When a substitutional Mg impurity at the Al site (MgAl) in Mn2CoAl [F-43m, no. 216] (1-in-8 replacement) is calculated with DFT-PBEsol (remark: doubtful), the theoretical E_LUMO − E_HOMO is 0.000 eV.
We ran DFT-HSE06 on a substitutional P impurity at the S site (PS) (site 2 of 3) in LaS2 [Pnma, no. 62] (1-in-32 replacement) and found that its theoretical E_LUMO − E_HOMO is 0.000 eV.
When a substitutional P impurity at the Se site (PSe) in InSbSe2 [R-3m, no. 166] (1-in-14 replacement) is calculated with DFT-HSE06, the theoretical E_LUMO − E_HOMO is 0.000 eV.
When a neutral Au antisite on the Sn site (AuSn) in SrAu4Sn [F-43m, no. 216] (supercell size: 24 atoms) is calculated with r²SCAN+D3(BJ)-ATM, the theoretical E_LUMO − E_HOMO is 0.000 eV.
We ran DFT-HSE06 on a neutral vacancy on the In sublattice (VIn) (6-fold site) in CdZnIn4O8 [R3m, no. 160] (supercell size: 28 atoms) and found that its theoretical E_LUMO − E_HOMO is 0.298 eV, its total magnetic moment per cell is 3 μ_B and its highest spin magnetic moment among all atomic sites is 0.833 μ_B.
We ran DSH on a neutral vacancy on the Sn sublattice (VSn) in Cd3Sn3WO12 [R3, no. 146] (supercell size: 38 atoms) and found that its theoretical E_LUMO − E_HOMO is 3.046 eV, its total magnetic moment per cell is 2 μ_B and its highest spin magnetic moment among all atomic sites is 0.874 μ_B.
We ran DFT-HSE06 on a neutral Ga antisite on the P site (GaP) (site 2 of 3) in InGa5P6 [P-4m2, no. 115] (supercell size: 24 atoms) and found that its theoretical E_LUMO − E_HOMO is 0.000 eV.
We ran r²SCAN+rVV10+SOC on a substitutional Pb impurity at the Sb site (PbSb) (next to 6 Te) in GeSb4STe6 [P-3m1, no. 164] (1-in-12 replacement) and found that its theoretical E_LUMO − E_HOMO is 0.000 eV.
When a neutral Sb antisite on the P site (SbP) (site 1 of 2) in ordered InP0.6Sb0.4 [C2, no. 5] (supercell size: 30 atoms) is calculated with DFT (LDA), the theoretical E_LUMO − E_HOMO is 0.028 eV.
When a substitutional N impurity at the O site (NO) (4-fold site) in LiScSi2O6 [C2/c, no. 15] (1-in-24 replacement) is calculated with LMBJ, the theoretical E_LUMO − E_HOMO is 4.538 eV.
When a neutral Al antisite on the As site (AlAs) (next to 2 Al and 2 Ga) in Ga4AlP3As2 [Cm, no. 8] (supercell size: 30 atoms) is calculated with PBEsol+D3(BJ), the theoretical E_LUMO − E_HOMO is 0.000 eV.
We ran r²SCAN+SOC on In8MgSe7 [Cm] (close pair) and found that its theoretical E_LUMO − E_HOMO is 0.000 eV.
We ran DFT-HSE06 on Re substituting for Mg (4-fold site) in Mg2SiO4 [Cmc21] (1 in 12) and found that its theoretical E_LUMO − E_HOMO is 2.183 eV, its total magnetic moment per cell is 3 μ_B and its highest spin magnetic moment among all atomic sites is 1.676 μ_B.
When a neutral Si vacancy (site 3 of 3) in Ge3Si [P3] (72-atom cell) is calculated with DFT-r2SCAN, the theoretical E_LUMO − E_HOMO is 0.000 eV.
We ran DFT-HSE06 on a substitutional Hf impurity at the Zr site (HfZr) in ZrTiGe2Te2 [P4mm, no. 99] (1-in-4 replacement) and found that its theoretical E_LUMO − E_HOMO is 0.000 eV.
We ran optB88-vdW on a neutral vacancy on the As sublattice (VAs) (next to 4 Nb and 2 Ta) in TaNb7As3P5 [C2, no. 5] (supercell size: 32 atoms) and found that its theoretical E_LUMO − E_HOMO is 0.000 eV.
We ran MS1 on a substitutional Cl impurity at the Te site (ClTe) (site 2 of 5) in Hg7Se2Te5 [P1, no. 1] (1-in-10 replacement) and found that its theoretical E_LUMO − E_HOMO is 0.000 eV.
We ran DD-RSH-CAM on Pb substituting for Al in Ag2AlBO4 [I-4] (1 in 4) and found that its theoretical E_LUMO − E_HOMO is 1.597 eV, its total magnetic moment per cell is 1 μ_B and its highest spin magnetic moment among all atomic sites is 0.163 μ_B.
When a substitutional Cu impurity at the Mo site (CuMo) in 2H-MoS2 [P6_3/mmc, no. 194] (25% Cu substitution) is calculated with HSE06+D3(BJ), the theoretical E_LUMO − E_HOMO is 0.000 eV.
When a substitutional Ga impurity at the Mg site (GaMg) in MgPb3S4 [C2/m, no. 12] (1-in-6 replacement) is calculated with DFT (LDA), the theoretical E_LUMO − E_HOMO is 0.000 eV.
We ran r²SCAN+rVV10 on a substitutional Hg impurity at the Cu site (HgCu) in CuIn3As2Te2 [P-4m2, no. 115] (1-in-4 replacement) and found that its theoretical E_LUMO − E_HOMO is 0.000 eV.
We ran HSEsol on In2SnTe [I-42d, no. 122] and found that its theoretical E_LUMO − E_HOMO is 0.196 eV.
When a substitutional Ru impurity at the vanadium site (Ru_{V}) in TaVO5 [Pnma, no. 62] (1-in-4 replacement) is calculated with LC-ωPBE, the theoretical E_LUMO − E_HOMO is 7.157 eV, the total magnetic moment per cell is 1 μ_B and the highest spin magnetic moment among all atomic sites is 0.495 μ_B.
We ran r²SCAN50 on a substitutional Be impurity at the Ge site (BeGe) in wurtzite-derived MgGeN2 (1-in-8 replacement) and found that its theoretical E_LUMO − E_HOMO is 3.777 eV, its total magnetic moment per cell is 2 μ_B and its highest spin magnetic moment among all atomic sites is 0.532 μ_B.
We ran DFT-PBEsol on a substitutional Al impurity at the Zn site (AlZn) in ordered Hg0.5Zn0.5Se [P-4m2, no. 115] (1-in-8 replacement) and found that its theoretical E_LUMO − E_HOMO is 0.000 eV.
When Si substituting for Ga (next to 4 N) in Ga3N2As [P63mc] (1 in 24) is calculated with DFT-PBEsol, the theoretical E_LUMO − E_HOMO is 0.000 eV.
We ran DFT (LDA) on a substitutional Sn impurity at the In site (SnIn) (site 2 of 4) in In4NAs3 [P2_1, no. 4] (1-in-16 replacement) (remark: doubtful: the moment doesn't fit the electron count, so bands are partly filled on this k-mesh) and found that its theoretical E_LUMO − E_HOMO is 0.000 eV.
When a substitutional Al impurity at the B site (AlB) in SrCu2B2O6 [I4/mcm, no. 140] (1-in-8 replacement) is calculated with DFT-HSE06 (remark: not the ground state; doubtful: two programs disagree under PBEsol), the theoretical E_LUMO − E_HOMO is 3.320 eV and the total magnetic moment per cell is 8 μ_B.
When a substitutional Se impurity at the Cl site (SeCl) (site 2 of 2) in InClBr2 [P1, no. 1] (1-in-8 replacement) is calculated with HSE06+D3(BJ), the theoretical E_LUMO − E_HOMO is 1.872 eV, the total magnetic moment per cell is 1 μ_B and the highest spin magnetic moment among all atomic sites is 0.692 μ_B.
When a substitutional Ga impurity at the Pd site (GaPd) in BaPdCl4 [Pbcn, no. 60] (1-in-4 replacement) is calculated with r²SCANh, the theoretical E_LUMO − E_HOMO is 1.287 eV, the total magnetic moment per cell is 1 μ_B and the highest spin magnetic moment among all atomic sites is 0.745 μ_B.
We ran N12 on a neutral vacancy on the La sublattice (VLa) in SrLa2RuO6 [R-3, no. 148] (supercell size: 30 atoms) (remark: doubtful: the moment doesn't fit the electron count, so bands are partly filled on this k-mesh) and found that its theoretical E_LUMO − E_HOMO is 0.000 eV.
We ran B3LYP on Br substituting for O (site 2 of 4) in α-Cu3V2O8 [P-1] (1 in 16) and found that its theoretical E_LUMO − E_HOMO is 0.695 eV, its total magnetic moment per cell is 5 μ_B and its highest spin magnetic moment among all atomic sites is 0.723 μ_B.